DFT results

Task: estimate the r2SCAN+D3(BJ) result for zirconium tetrabromide (ZrBr$_4$) in P2/c (+1.5% isotropic strain within the (001) plane).
Answer: longest distance from Br to its first shell of neighbours 2.830 Å and strain normal to the (001) plane -0.658 %

Q: What does r2SCAN meta-GGA give for CsRbPdIBr5 in Imm2?
A: The longest distance from Br to its first shell of neighbours is 2.530 Å.

Task: estimate the DFT (PBE) result for CsGeI$_2$Br in Pmmm (-2% axial strain in the [100] direction).
Answer: longest distance from Br to its first shell of neighbours 2.767 Å and mean transverse strain 0.360 %

Q: What does r2SCAN+D3(BJ) give for copper(II) bromide (CuBr$_2$) in C2/m (-0.8% isotropic strain within the (001) plane)?
A: The longest distance from Br to its first shell of neighbours is 2.405 Å and the strain normal to the (001) plane is 0.598 %.

Task: estimate the rev-vdW-DF2 result for alpha-selenium monobromide.
Answer: longest distance from Br to its first shell of neighbours 2.466 Å

Task: estimate the DFT (PBEsol) result for cesium lead bromide (CsPbBr$_3$) in Amm2 (+1.2% axial strain in the [010] direction).
Answer: longest distance from Br to its first shell of neighbours 2.991 Å and mean transverse strain -0.216 %

Q: What does r2SCAN meta-GGA give for KSnI2Br in Amm2 (at 6 GPa)?
A: The longest distance from Br to its first shell of neighbours is 3.485 Å and the change in volume is -21.23 %.

Task: estimate the r2SCAN+D3(BJ) result for tin(IV) bromide (SnBr$_4$) in P2$_1$/c (at a pressure of 6 GPa).
Answer: longest distance from Br to its first shell of neighbours 2.437 Å and change in volume -25.01 %